DFT results

- monoclinic ZrGeSi4N8 (Pm): DFT-LDA (remark: doubtful: it includes the strain energy of another functional's geometry) energy of mixing ΔE_mix (reference states: GeSi2N4 and ZrSi2N4, both in space group P21/m) 36.16 meV atom⁻¹